SrRuRhP2 (space group I-4m2), (100) surface, 5.9 Å film
functional: HSE03
remark: doubtful: it includes the strain energy of another functional's geometry
surface energy γ: 1.52 J m⁻²

Ni₈YMg₃ (space group No. 160)
functional: DFT (r2SCAN)
cell length a: 4.830 Å
c: 23.83 Å

NiNbMn₂Ta₂ (space group No. 12)
functional: HSE12
atomic volume: 14.1 Å³/atom

Ca4PdAg (space group P4/mmm)
functional: DFT (LDA)
electronic density of states near the Fermi level (within about 0.4 eV): 0.532 states/eV per atom